DFT results

When MgZnO2 (Pmc2₁) containing 6.6×10²⁰ cm⁻³ Ge dopants on Zn sites (Ge occupancy of 3.12% of the Zn sites) (ordered alloy host, neutral dopants in a periodic supercell, lattice fixed at undoped r2SCAN values, Cs site, without spin-orbit coupling) is calculated with TASK on r2SCAN geometries (remark: not checked against measurements; another form is close in energy, and other methods may prefer it), the calculated mean energy of the second-lowest impurity band in the gap (above the valence band edge) is 1.77 eV, the calculated bottom of the second-lowest impurity band in the gap (above the valence band edge) is 1.72 eV, the calculated top of the second-lowest impurity band in the gap (above the valence band edge) is 1.78 eV, the filling of the second-lowest impurity band in the gap is 100 %, the share on Ge of the second-lowest impurity band in the gap is 25 % and the share on Ge's neighbors of the second-lowest impurity band in the gap is 54 %. When orthorhombic Pmc2₁ MgZnO2 with Sb at 1.3×10²¹ cm⁻³ on 6.25% of Mg sites (ordered alloy host, neutral dopants in a periodic supercell, lattice fixed at undoped r2SCAN values, Cs site, without spin-orbit coupling) is calculated with TASK on r2SCAN geometries (remark: not checked against measurements; another form is close in energy, and other methods may prefer it), the calculated mean energy of the second-lowest impurity band in the gap (above the valence band edge) is 0.75 eV, the calculated bottom of the second-lowest impurity band in the gap (above the valence band edge) is 0.68 eV, the calculated top of the second-lowest impurity band in the gap (above the valence band edge) is 0.76 eV, the filling of the second-lowest impurity band in the gap is 100 %, the share on Sb of the second-lowest impurity band in the gap is 23 % and the share on Sb's neighbors of the second-lowest impurity band in the gap is 57 %. We ran r²SCAN on InGaZnO4 (R3m) containing 1.4×10²¹ cm⁻³ of P_Zn defects (11.1% of Zn sites) (Ga/Zn layer-ordered crystal, periodic neutral dopants on Cs sites, pristine r2SCAN cell, no SOC) (remark: not checked against measurements; the host is distorted throughout the cell; another form is close in energy, and other methods may prefer it; the valence band edge is ill-defined) and found that its calculated mean energy of the second-lowest impurity band in the gap (above the valence band edge) is 1.26 eV, its calculated bottom of the second-lowest impurity band in the gap (above the valence band edge) is 0.97 eV, its calculated top of the second-lowest impurity band in the gap (above the valence band edge) is 1.32 eV, its filling of the second-lowest impurity band in the gap is 100 %, its share on P of the second-lowest impurity band in the gap is 30 % and its share on P's neighbors of the second-lowest impurity band in the gap is 48 %.